{"formula": "LiGa3As2Se2", "sg": "P-4m2", "xc": "DFT (r2SCAN)", "V/N [Å³ per atom]": 23.0}
{"formula": "LuSe₅", "sg": "Cmcm", "case": "at 4.5 GPa", "xc": "r2SCAN+D3(BJ)", "V/N [Å³ per atom]": 23.7}
{"formula": "K₃TeO₃F₃", "sg": "R3", "xc": "DFT (r2SCAN)", "remark": "doubtful: two programs disagree under PBEsol", "V/N [Å³ per atom]": 17.1}
{"formula": "AuPF6", "sg": "Fm-3m", "xc": "DFT-PBEsol", "V/N [Å³ per atom]": 17.6}